Crystal	Case	Method	Remark	Energy of adsorption, negative when adsorption is favorable [eV]
SiPh(OMe)3 adsorbed on Si0.5Ge0.5(100)-(2×1), with one H on each dimer atom	coverage 0.41 per nm², intact	HSE06-D3//r2SCAN+rVV10	not checked against measurements; one random arrangement of the alloy	-0.69